Simulation summary

crystal; space group; case; theory; remark; result
NH₂/NH-terminated β-Si₃N₄(0001) with 6.0 NH₂ nm⁻² and 6.0 NH nm⁻²; -; "Hf atom (in Cl2Hf; bonded to 2 Cl, and to 4 N of the surface) of the adsorbed product of the step N-H* + N-HfCl3* → (N)2HfCl2* + HCl (earlier: HfCl4 binds at N-H and loses Cl as HCl), surface concentration Γ = 0.67 nm⁻²"; PBEsol ΔSCF on r2SCAN+rVV10 geometries; "its lab check passed, but had no case like this; its calibration, in a metal, may not carry over; the product may have lower forms; less sure for a transition metal in a compound"; Hf 4f7/2 XPS binding energy referred to the vacuum level of the surface before adsorption and calibrated to a single measured peak 19.72 eV
reaction NiCp(NO)* → Ni(cyclo[CCHCHCHCH])(NO)* + H* on Al/Ni-terminated NiAl(110); -; -; harmonic transition-state theory on r2SCAN+rVV10//rev-vdW-DF2; the same calculation in rev-vdW-DF2 missed its lab check on barriers; "log10(k_1/s⁻¹), forward step, T = 200 °C -1.8; log10(k_1/s⁻¹), forward step, T = 300 °C 0.7; log10(k_1/s⁻¹), forward step, T = 400 °C 2.5; common logarithm of the rate constant of the back reaction in s⁻¹ per site, at 300 °C and unit coverages 5.7; log10 γ at 300 °C, γ = reaction probability per gas-surface collision 0.0"
porous organosilicate glass (SiCOH) with two methyl groups to three Si (modelled as Si27C18O45H54); -; reaction Si-CH3 + HF → Si-F + CH4 of one molecule with one Si-CH3 bond, at one 1.84 Å bond picked as typical, with the attacked Si bonded to 3 O and 1 C, and the leaving C to 3 H and 1 Si at angles of 110°, 111° and 112° to the bond; rev-vdW-DF2 on r2SCAN+rVV10 geometries; "the same calculation in r2SCAN+rVV10 missed its lab check on reaction energies; the glass is a bond-switching model"; energy of reaction (referenced to the free gas and pristine glass, with the byproduct desorbed to the gas phase, negative when favorable) -1.42 eV
SiI₂OH surface species on an MoSi₂(112) slab (tetragonal, Si-terminated); -; -; RPBE//rev-vdW-DF2; "the same calculation in rev-vdW-DF2 missed its lab check; some starts fell apart, so it may be short-lived"; formation energy ΔE_f with respect to gaseous H₂O, SiH₄, HI and H₂ -2.30 eV
substitutional Mn on the Al site at the Σ3 (112)[11̄0] symmetric tilt grain boundary of CsCl-type RuAl; -; one solute per 0.87 nm² of boundary area; PBEsol; not checked against measurements; solute binding energy at the most stable site relative to a substitutional site in bulk RuAl, negative if bound -0.24 eV
B-Nb2O5; C2/c; interstitial P; r²SCAN; "the spin is unsure; a lower state may be missing"; "number of unpaired electrons in the +5 charge state 0.0; number of unpaired electrons in the +4 charge state 1"
Ir(C2H4)2Cp adsorbed on Ir(211); -; -; RPBE//rev-vdW-DF2; "the same calculation in rev-vdW-DF2 missed its lab check; some starts fell apart, so it may be short-lived"; "formation energy (against Ir(C2H4)2Cp(g)) -0.91 eV; formation energy referenced to solid Ir and gas-phase CH₄ and H₂ 10.78 eV"
freestanding Hf₀.₅Zr₀.₅O₂ membrane with (100) faces and 6 cation layers, derived from the antipolar orthorhombic Pbca polymorph; -; (hkl) in the 10.0 × 5.2 × 5.1 Å cell setting, Hf/Zr ordered in alternate planes, in-plane ε_xx = ε_yy = +1.5%, no adsorbates; r2SCAN+rVV10; not checked against measurements; "mean cation–O bond length for 2-coordinate O at the surface 1.98 Å; average net atomic charge (Bader) of surface oxygen with 2 cation neighbors -1.22 e; mean cation–O bond length for 4-coordinate O at the surface 2.24 Å; average net atomic charge (Bader) of surface oxygen with 4 cation neighbors -1.37 e"
amorphous InGaZnO₄ with a low mass density of 4.75 g cm⁻³; -; "Zn atom (neighbours O at 1.89, 1.90 and 1.97 Å; H at 1.84 Å; nearest metal Zn at 2.80 Å; 1.84 Å from the defect) at an O vacancy holding two H (charge +2; as one H on metal and a hydroxyl; the missing O was bonded to 1 In and 3 Zn; nearest metals Zn at 1.9 Å, In at 1.9 Å, Zn at 2.0 Å, Zn at 3.1 Å and Zn at 3.2 Å)"; LAK ΔSCF on r2SCAN geometries; "not checked against measurements; a learned potential made the glass; without the cell's charged background, about 0.2 eV higher per unit of positive charge"; Zn 2p chemical shift in binding energy, referenced to the average of all Zn sites in the defect-free film 0.02 eV
gas-phase dissociative ionization e⁻ + SnMe3(SiMe3) → SnMe2(SiMe3)⁺ + CH3 + 2 e⁻; -; -; B2GP-PLYP-D3(BJ)//ωB97X-D3(BJ); not checked against measurements; thermodynamic threshold energy at 0 K 8.76 eV
amorphous Ga-Zn oxide (Ga:Zn = 5:1); -; "O atom (bonded to 2 Ga and 1 Zn; 3.69 Å from the defect) at an O vacancy (charge 0; the missing O was bonded to 2 Ga and 1 Zn; nearest metals Ga at 1.6 Å, Ga at 1.8 Å, Zn at 2.5 Å, Ga at 3.0 Å and Ga at 3.3 Å)"; r²SCAN; "not checked against measurements; a learned potential made the glass; with the core hole its sign may differ"; "initial-state O 1s core-level binding energy shift relative to the O average in the defect-free film 0.29 eV; O 1s binding energy shift without final-state effects, relative to the same atom in the absence of the defect -0.06 eV"
Er-doped wurtzite GaN with Er on 8.33% of cation sites; -; stress-free, single Ga₄₄Er₄N₄₈ special quasirandom structure, collective polarization reversal through the hexagonal-BN-like intermediate; r2SCAN+rVV10; "this method missed its lab check; real films switch at far lower fields"; "homogeneous-switching coercive field from the path's steepest slope, forward 36.1 MV/cm; intrinsic E_c from the steepest slope of the path (backward) 36.1 MV/cm"
one Ni dopant at a first-layer Mo lattice site of the Mo(110) slab; -; -; r2SCAN+rVV10 on rescaled rev-vdW-DF2 geometries; the same calculation in rev-vdW-DF2 missed its lab check on pure metals; "Ni-for-Mo replacement energy (reference states: ferromagnetic solid for Ni, elemental solid for Mo) 0.11 eV; segregation energy ΔE_seg referenced to a like site 4.4 Å beneath the surface (negative values favour this site) -0.90 eV"
amorphous Al₂O₃ with 7.2 OH/nm²; -; reaction PH2(tBu) → PH(tBu)* + H* (PH2(tBu) = (tert-butyl)phosphine), at a gas pressure of 10 Pa, in a 1.11 nm² simulation cell; transition-state theory on r2SCAN+rVV10; "this method missed its lab check on sticking probabilities; one patch of a glass that a learned potential made; the slab has a lower form; with estimated vibrations"; "log10 of the first-order pre-exponential factor for reaction of the adsorbed species in s⁻¹ at 250 °C 13.1; log10 of the rate constant from the adsorbed state in s⁻¹ at 250 °C -10.7"
the second transition state in the aqueous cleavage of the Si-Si bond of Si(OSiH3)(SiH3)(OH)-SiH3 (a cluster model of silicon with oxygen) by water; -; "3 further explicit waters, in pure water, associative path; at this point: Si-Si breaks"; B3LYP-D4/C-PCM; -; "Si–Si(leaving group) distance 2.980 Å; imaginary-mode frequency ν_i (magnitude) 90 cm^-1"
wurtzite AlN co-doped with In (4.17% of cation sites) and Y (4.17% of cation sites); -; no applied stress, one SQS realization with cell contents Al₄₄In₂Y₂N₄₈, uniformly poled (one domain); LDA; not checked against measurements; "piezoelectric tensor element e33 1.70 C m⁻²; piezoelectric tensor element e31 -0.68 C m⁻²; piezoelectric tensor element e15 -0.38 C m⁻²; e31,eff of a substrate-clamped thin film -1.27 C m⁻²"